Calculated properties

We ran r²SCAN+rVV10 on Ag8SF6 [R-3] and found that its magnetic moment is 0.00 μB/atom.